Calculated properties

harmonic transition-state theory on RPBE//rev-vdW-DF2 run on reaction cyclo[CH(Si)CHCHCHCH]* → (Cp)* + Si* on Si-terminated TaSi2(10-12) finished: log10 of the forward rate constant in s⁻¹ at 200 °C = 4.6, log10 of the forward rate constant in s⁻¹ at 300 °C = 6.3, log10 of the forward rate constant in s⁻¹ at 400 °C = 7.5, common logarithm of the rate constant of the back reaction in s⁻¹ per site, at 300 °C and unit coverages = 7.1
harmonic transition-state theory on optB88-vdW//rev-vdW-DF2 run on the reaction cyclo[C(C)CCHCHCH]* → CCHCHCHCC* on Ir(211) (remark: the same calculation in rev-vdW-DF2 missed its lab check on barriers) finished: log10 of the forward rate constant in s⁻¹ at 200 °C = -0.2, log10 of the forward rate constant in s⁻¹ at 300 °C = 2.2, log10 of the forward rate constant in s⁻¹ at 400 °C = 3.9, log10(k_rev/s⁻¹) at 300 °C = 2.5
harmonic transition-state theory on rev-vdW-DF2 run on reaction RuCl2(CO)3* + Zn* → RuCl(CO)3* + ZnCl* on the Ru(0001) surface (remark: this method missed its lab check on barriers; only an estimate, as no saddle converged) finished: log₁₀(k_1/s⁻¹), forward step, per site with θ = 1 for each adsorbed reactant, T = 200 °C = 8.0, log₁₀(k_1/s⁻¹), forward step, per site with θ = 1 for each adsorbed reactant, T = 300 °C = 8.8, log₁₀(k_1/s⁻¹), forward step, per site with θ = 1 for each adsorbed reactant, T = 400 °C = 9.4, common logarithm of the rate constant of the back reaction in s⁻¹ per site, at 300 °C and unit coverages = 7.1
harmonic transition-state theory on optB88-vdW//rev-vdW-DF2 run on the reaction CCHCC* → CCHC* + C* on Rh(211) (remark: the same calculation in rev-vdW-DF2 missed its lab check on barriers) finished: log10 of the forward rate constant in s⁻¹ at 200 °C = 3.4, log10 of the forward rate constant in s⁻¹ at 300 °C = 5.2, log10 of the forward rate constant in s⁻¹ at 400 °C = 6.4, common logarithm of the rate constant of the back reaction in s⁻¹ per site, at 300 °C and unit coverages = 0.1
harmonic transition-state theory on rev-vdW-DF2 run on elementary step RhHCl2* → RhCl2* + H* at the Al/Rh-terminated (110) surface of RhAl (remark: this method missed its lab check on barriers) finished: log10 of the forward rate constant in s⁻¹ at 200 °C = 10.6, log10 of the forward rate constant in s⁻¹ at 300 °C = 11.0, log10 of the forward rate constant in s⁻¹ at 400 °C = 11.3, common logarithm of the rate constant of the back reaction in s⁻¹ per site, at 300 °C and unit coverages = 8.4
harmonic transition-state theory on rev-vdW-DF2 run on AlF3* → AlF2* + F* on the Al-terminated Al3Ta(110) surface (remark: this method missed its lab check on barriers) finished: log10 of the forward rate constant in s⁻¹ at 200 °C = 5.1, log10 of the forward rate constant in s⁻¹ at 300 °C = 6.6, log10 of the forward rate constant in s⁻¹ at 400 °C = 7.6, common logarithm of the rate constant of the back reaction in s⁻¹ per site, at 300 °C and unit coverages = 13.1, log10 of the reaction probability per gas-surface collision at 300 °C = 0.0
harmonic transition-state theory on RPBE//rev-vdW-DF2 run on Al–CH3 bond cleavage in adsorbed Al(CH3) to give adsorbed fragments on Mo(110) (remark: the saddle is mainly another motion than the bond's breaking) finished: log10 of the forward rate constant in s⁻¹ at 200 °C = 0.9, log10 of the forward rate constant in s⁻¹ at 300 °C = 2.7, log10 of the forward rate constant in s⁻¹ at 400 °C = 4.0, common logarithm of the rate constant of the back reaction in s⁻¹ per site, at 300 °C and unit coverages = 7.0
harmonic transition-state theory on r²SCAN+rVV10//rev-vdW-DF2 run on elementary step Al(CH3)3Cl* + * → Al(CH3)3* + Cl* on θ-CuAl2(001) with Al termination (remark: the same calculation in rev-vdW-DF2 missed its lab check on barriers; no saddle, as the path falls straight to the products) finished: log10 of the forward rate constant in s⁻¹ at 200 °C = 9.4, log10 of the forward rate constant in s⁻¹ at 300 °C = 9.6, log10 of the forward rate constant in s⁻¹ at 400 °C = 9.7, common logarithm of the rate constant of the back reaction in s⁻¹ per site, at 300 °C and unit coverages = 7.7
harmonic transition-state theory on RPBE//rev-vdW-DF2 run on the reaction N(CH3)2* → CH3NCH2* + H* on Si-terminated C54-TiSi2(111) finished: log10 of the forward rate constant in s⁻¹ at 200 °C = -0.4, log10 of the forward rate constant in s⁻¹ at 300 °C = 1.9, log10 of the forward rate constant in s⁻¹ at 400 °C = 3.6, common logarithm of the rate constant of the back reaction in s⁻¹ per site, at 300 °C and unit coverages = 4.0
harmonic transition-state theory on rev-vdW-DF2 run on reaction SiI3CH2CHCH2* → CH2CHCH2* + SiI3* on Si-terminated PtSi(011) (axes b < a < c) (remark: this method missed its lab check on barriers; a much lower path may exist; only an estimate, as no saddle converged) finished: log10 of the forward rate constant in s⁻¹ at 200 °C = -0.3, log10 of the forward rate constant in s⁻¹ at 300 °C = 2.2, log10 of the forward rate constant in s⁻¹ at 400 °C = 4.1, log10 of the reaction probability per gas-surface collision at 300 °C = -0.7
harmonic transition-state theory on RPBE//rev-vdW-DF2 run on N(CH3)3* → CH3N(CH2)CH3* + H* on the Al-terminated RuAl(100) surface finished: log10 of the forward rate constant in s⁻¹ at 200 °C = -2.0, log10 of the forward rate constant in s⁻¹ at 300 °C = 0.5, log10 of the forward rate constant in s⁻¹ at 400 °C = 2.3, common logarithm of the rate constant of the back reaction in s⁻¹ per site, at 300 °C and unit coverages = -0.7, log10 of the reaction probability per gas-surface collision at 300 °C = -15.5
harmonic transition-state theory on rev-vdW-DF2 run on reaction CHCHCHCCHO* + O* → CHCHCHCCO* + OH* on the Cu(111) surface (remark: this method missed its lab check on barriers) finished: log₁₀(k_1/s⁻¹), forward step, per site with θ = 1 for each adsorbed reactant, T = 200 °C = 1.0, log₁₀(k_1/s⁻¹), forward step, per site with θ = 1 for each adsorbed reactant, T = 300 °C = 3.2, log₁₀(k_1/s⁻¹), forward step, per site with θ = 1 for each adsorbed reactant, T = 400 °C = 4.7, common logarithm of the rate constant of the back reaction in s⁻¹ per site, at 300 °C and unit coverages = 0.9
harmonic transition-state theory on r²SCAN+rVV10//rev-vdW-DF2 run on the reaction MoO2Cl2* + H* → MoO2Cl* + HCl* on Si-terminated Mo5Si3(110) (remark: the same calculation in rev-vdW-DF2 missed its lab check on barriers) finished: log₁₀(k_1/s⁻¹), forward step, per site with θ = 1 for each adsorbed reactant, T = 200 °C = -2.1, log₁₀(k_1/s⁻¹), forward step, per site with θ = 1 for each adsorbed reactant, T = 300 °C = 1.0, log₁₀(k_1/s⁻¹), forward step, per site with θ = 1 for each adsorbed reactant, T = 400 °C = 3.1, common logarithm of the rate constant of the back reaction in s⁻¹ per site, at 300 °C and unit coverages = 10.0
harmonic transition-state theory on rev-vdW-DF2 run on elementary step Ta(NH3)F4* → Ta(NH2)(HF)F3* on the N termination of ε-TaN(10-11) (remark: this method missed its lab check on barriers; only an estimate, as no saddle converged) finished: log10 of the forward rate constant in s⁻¹ at 200 °C = -9.3, log10 of the forward rate constant in s⁻¹ at 300 °C = -5.2, log10 of the forward rate constant in s⁻¹ at 400 °C = -2.3, log10(k_rev/s⁻¹) at 300 °C = 2.1
harmonic transition-state theory on rev-vdW-DF2 run on elementary step HfBr3* → HfBr2* + Br* at the Hf/N-terminated (100) surface of HfN (remark: this method missed its lab check on barriers; the program warned about an electronic state) finished: log10 of the forward rate constant in s⁻¹ at 200 °C = 9.5, log10 of the forward rate constant in s⁻¹ at 300 °C = 10.0, log10 of the forward rate constant in s⁻¹ at 400 °C = 10.4, common logarithm of the rate constant of the back reaction in s⁻¹ per site, at 300 °C and unit coverages = 8.5
harmonic transition-state theory on rev-vdW-DF2 run on ScSi(010) surface reaction cyclo[C(CH3)(SiH3)CHCHCHCH](ad) → cyclo[C(CH3)(SiH2)CHCHCHCH](ad) + H(ad) (Sc/Si-terminated, axis convention c < a < b) (remark: this method missed its lab check on barriers; the program warned about an electronic state; it probably has a faster way to split) finished: log10 of the forward rate constant in s⁻¹ at 200 °C = 10.5, log10 of the forward rate constant in s⁻¹ at 300 °C = 11.0, log10 of the forward rate constant in s⁻¹ at 400 °C = 11.4, common logarithm of the rate constant of the back reaction in s⁻¹ per site, at 300 °C and unit coverages = 9.3, log10 of the reaction probability per gas-surface collision at 300 °C = 0.0
harmonic transition-state theory on RPBE//rev-vdW-DF2 run on bond cleavage in adsorbed MoCl2 yielding MoCl* + Cl* on the Mo/Si termination of tetragonal MoSi2(110) finished: log10 of the forward rate constant in s⁻¹ at 200 °C = 5.8, log10 of the forward rate constant in s⁻¹ at 300 °C = 7.0, log10 of the forward rate constant in s⁻¹ at 400 °C = 7.9, common logarithm of the rate constant of the back reaction in s⁻¹ per site, at 300 °C and unit coverages = 9.6
harmonic transition-state theory on rev-vdW-DF2 run on the reaction Ni(CO)3* → Ni(CO)2* + CO* on Al/Ni-terminated NiAl(110) (remark: this method missed its lab check on barriers) finished: log10 of the forward rate constant in s⁻¹ at 200 °C = 9.8, log10 of the forward rate constant in s⁻¹ at 300 °C = 10.3, log10 of the forward rate constant in s⁻¹ at 400 °C = 10.7, common logarithm of the rate constant of the back reaction in s⁻¹ per site, at 300 °C and unit coverages = 9.5
harmonic transition-state theory on rev-vdW-DF2 run on decomposition of P2* to 2 P* on Si-terminated Mo3Si(110) (remark: this method missed its lab check on barriers; a bond is so stretched that an adsorbate may be little more than its pieces) finished: log10 of the forward rate constant in s⁻¹ at 200 °C = 9.8, log10 of the forward rate constant in s⁻¹ at 300 °C = 10.3, log10 of the forward rate constant in s⁻¹ at 400 °C = 10.7
harmonic transition-state theory on rev-vdW-DF2 run on the reaction SiI2N(C(CH3)(NCH3))(CH3)* → Me-amd* + SiI2* on Si-terminated IrSi(011) (axes b < a < c), Me-amd: N,N'-dimethylacetamidinate (remark: this method missed its lab check on barriers) finished: log10 of the forward rate constant in s⁻¹ at 200 °C = 6.5, log10 of the forward rate constant in s⁻¹ at 300 °C = 7.4, log10 of the forward rate constant in s⁻¹ at 400 °C = 8.1, common logarithm of the rate constant of the back reaction in s⁻¹ per site, at 300 °C and unit coverages = 4.0
harmonic transition-state theory on RPBE//rev-vdW-DF2 run on reaction Ti(NH3)(Cp)* → Ti(NH2)(Cp)* + H* on N/Ti-terminated TiN(100) finished: log10 of the forward rate constant in s⁻¹ at 200 °C = 8.7, log10 of the forward rate constant in s⁻¹ at 300 °C = 9.3, log10 of the forward rate constant in s⁻¹ at 400 °C = 9.7, common logarithm of the rate constant of the back reaction in s⁻¹ per site, at 300 °C and unit coverages = 2.0
harmonic transition-state theory on optB88-vdW//rev-vdW-DF2 run on dissociation of adsorbed SiH2I into adsorbed SiH2 and I on Ni/Si-terminated NiSi(010) (b < a < c setting) (remark: the same calculation in rev-vdW-DF2 missed its lab check on barriers) finished: log10 of the forward rate constant in s⁻¹ at 200 °C = 9.4, log10 of the forward rate constant in s⁻¹ at 300 °C = 9.9, log10 of the forward rate constant in s⁻¹ at 400 °C = 10.2, common logarithm of the rate constant of the back reaction in s⁻¹ per site, at 300 °C and unit coverages = 3.6
harmonic transition-state theory on RPBE//rev-vdW-DF2 run on the reaction CH2NC(CH3)NC* → CHNC(CH3)NC* + H* on Co(0001) finished: log10 of the forward rate constant in s⁻¹ at 200 °C = 9.3, log10 of the forward rate constant in s⁻¹ at 300 °C = 10.0, log10 of the forward rate constant in s⁻¹ at 400 °C = 10.5, common logarithm of the rate constant of the back reaction in s⁻¹ per site, at 300 °C and unit coverages = 7.0
harmonic transition-state theory on rev-vdW-DF2 run on reaction Rh(acac)3* → Rh(CH3C(O)CHC(CH2)O)(acac)2* + H* on Si-terminated MnP-type RhSi(011) (axes b < a < c), acac: acetylacetonate (remark: this method missed its lab check on barriers; the barrier may be too low, as DFT didn't follow the whole path) finished: log10 of the forward rate constant in s⁻¹ at 200 °C = 5.1, log10 of the forward rate constant in s⁻¹ at 300 °C = 6.4, log10 of the forward rate constant in s⁻¹ at 400 °C = 7.3, common logarithm of the rate constant of the back reaction in s⁻¹ per site, at 300 °C and unit coverages = -12.0, log10 of the reaction probability per gas-surface collision at 300 °C = -0.3